{"formula": "TiMoCu", "sg": "P4/nmm", "xc": "MACE-MPA-0 (machine-learned potential)", "remark": "without LO-TO splitting", "highest-frequency Γ mode without LO–TO splitting [cm⁻¹]": 249}
{"formula": "CoNi2Cu2", "sg": "P-3m1", "xc": "PET-OMat-S (machine-learned potential)", "remark": "without LO-TO splitting", "highest-frequency Γ mode without LO–TO splitting [cm⁻¹]": 283}
{"formula": "Ti4Mo3", "sg": "Cm", "xc": "EAM (force field)", "remark": "without LO-TO splitting", "highest-frequency Γ mode without LO–TO splitting [cm⁻¹]": 310}
{"formula": "Hf4InC2As", "sg": "P-6m2", "xc": "PBEsol", "remark": "without LO-TO splitting", "highest-frequency Γ mode without LO–TO splitting [cm⁻¹]": 589}
{"formula": "La3IrPd2Sn3", "sg": "P-62m", "xc": "PET-OMat-S (machine-learned potential)", "remark": "without LO-TO splitting", "highest-frequency Γ mode without LO–TO splitting [cm⁻¹]": 161}
{"formula": "Y5Te", "sg": "P4/mmm", "xc": "PET-OMat-S (machine-learned potential)", "remark": "without LO-TO splitting", "highest-frequency Γ mode without LO–TO splitting [cm⁻¹]": 150}
{"formula": "ZrPd2Si2", "sg": "Cmc21", "xc": "PBEsol", "remark": "without LO-TO splitting", "highest-frequency Γ mode without LO–TO splitting [cm⁻¹]": 481}
{"formula": "PdAu3Al", "sg": "C2/m", "xc": "SevenNet-0 (machine-learned potential)", "remark": "without LO-TO splitting", "highest-frequency Γ mode without LO–TO splitting [cm⁻¹]": 278}
{"formula": "MgSc4C2S", "sg": "P-6m2", "xc": "PET-OMat-S (machine-learned potential)", "remark": "without LO-TO splitting", "highest-frequency Γ mode without LO–TO splitting [cm⁻¹]": 511}
{"formula": "RuPtO4", "sg": "P21/c", "xc": "PBEsol", "remark": "without LO-TO splitting", "highest-frequency Γ mode without LO–TO splitting [cm⁻¹]": 760}
{"formula": "ZnInSn", "sg": "F-43m", "xc": "PBEsol", "remark": "without LO-TO splitting", "highest-frequency Γ mode without LO–TO splitting [cm⁻¹]": 130}
{"formula": "CoCu3", "sg": "C2/m", "xc": "PBEsol", "remark": "without LO-TO splitting", "highest-frequency Γ mode without LO–TO splitting [cm⁻¹]": 282}